First-principles data

Formula & Space group & System & expt. & Method & Remark & Result \\
\hline
NiAl4 & I4/m & -2.4% biaxial strain in the (001) plane & - & r²SCAN & - & average volume per atom 13.8 Å3/atom \\
Pd5CrTe & #123 & - & - & GGA-PBEsol & - & N(E) within ~0.4 eV of E_F 0.790 states/eV per atom; maximum site-projected spin moment 3.212 Bohr magnetons \\
Pt6MnMg5 & #71 & - & - & GGA-PBEsol & not the ground state & magnetic moment 0.36 μB per atom \\
Sn2HgMgO6 & #146 & - & - & vdW-DF-cx & - & directionally averaged hole effective mass (harmonic mean) 2.159 m0 \\
PtRh5 & #65 & - & - & r²SCAN & - & N(E) within ~0.2 eV of E_F 1.382 states/eV per atom; VRH shear modulus G 151.1 GPa; VRH Young's modulus 384.3 GPa; Poisson's ratio (Voigt–Reuss–Hill average) 0.272; longitudinal sound velocity v_l (polycrystalline) 5.857 km/s; speed of sound (shear waves, polycrystal) 3.279 km/s \\
CoNbTaTi & #216 & constrained to the TiTaMoCo lattice & - & MACE-MPA-0 (machine-learned potential) & - & VRH shear modulus G 62.93 GPa; VRH Young's modulus 174.8 GPa; elastic stiffness constant C11 378.0 GPa; elastic stiffness constant C12 203.2 GPa; elastic stiffness constant C44 50.39 GPa; Poisson's ratio (Voigt–Reuss–Hill average) 0.389 \\
CoNiP & P4/nmm & -1.5% biaxial strain in the (100) plane & - & WC & - & average volume per atom 10.5 Å3/atom \\
Ti4ZrSe10 & #164 & - & - & rVV10 & - & theoretical energy band gap 0.00 eV \\
Hf5C4O & R-3m & -3% uniaxial strain along [11-20], other dimensions held & - & AM05 & - & N(E) within ~0.2 eV of E_F 0.271 states/eV per atom \\
Sn4Ga3AlTe4 & #6 & - & - & BEEF-vdW & - & N(E) within ~0.4 eV of E_F 0.122 states/eV per atom \\
MnPt2Cd & P4/mmm & - & - & r²SCAN & - & N(E) within ~0.4 eV of E_F 0.360 states/eV per atom; maximum site-projected spin moment 4.148 Bohr magnetons \\
HgSe & #194 & - & HgSe (F-43m): refractive index 3.46 (at 589 nm) & r²SCAN & - & reflectivity R(λ = 589 nm) 26.61 %; index of refraction at 589 nm 2.730; extinction coefficient κ (λ = 589 nm) 0.983; index of refraction at 193 nm 1.727; extinction coefficient κ (λ = 193 nm) 1.540 \\
W2Sn3S3Se7 & P3m1 & - & - & r²SCAN+rVV10 & - & average volume per atom 23.1 Å3/atom \\
plattnerite (PbO2) & - & (110) biaxial strain, ε = -0.5% & - & r²SCAN & - & strain component in the direction normal to (110) 0.203 % \\
CoMoTaTi & #44 & - & - & r²SCAN & - & N(E) within ~0.2 eV of E_F 0.837 states/eV per atom; average Fermi velocity 3.120 10⁵ m/s; spin polarization near the Fermi level 25.20 %; VRH shear modulus G 64.53 GPa; VRH Young's modulus 173.4 GPa; maximum site-projected spin moment 1.544 Bohr magnetons \\
PbLiRbF6 & #149 & constrained to the RbLiGeF6 lattice & - & BLYP & - & electron effective mass m* 1.17 m0 \\